Simulation summary

According to HSE, Pd2YMg2 (I4/mmm) (lattice fixed to that of Mg2YNi2) has a lowest ω_opt(Γ) (< 0 if imaginary) of 105.1 cm-1.
According to HSE06+D3(BJ), Cr3S2 (I4/mmm) has a lowest ω_opt(Γ) (< 0 if imaginary) of 112.4 cm-1.
At the GGA-PBEsol level, Ga2In2AsSbP2 (Pm) (at p = 0.5 GPa) shows a lowest ω_opt(Γ) (< 0 if imaginary) of 41.49 cm-1.
According to MACE-MPA-0 (machine-learned potential), W3S8O (Cmmm) has a lowest ω_opt(Γ) (< 0 if imaginary) of -570.7 cm-1.
According to GGA-PBEsol, PbInSb2 (R-3m) has a lowest ω_opt(Γ) (< 0 if imaginary) of 70.40 cm-1.
According to GGA-PBEsol, TaRhAgCu (F-43m) has a lowest ω_opt(Γ) (< 0 if imaginary) of 129.4 cm-1.
According to r²SCAN, InCu5 (C2/m) has a lowest ω_opt(Γ) (< 0 if imaginary) of 74.48 cm-1.
According to GGA-PBEsol, NbIr3 (Pm-3m) (+1% uniaxial strain along [110]) has a lowest ω_opt(Γ) (< 0 if imaginary) of 134.3 cm-1.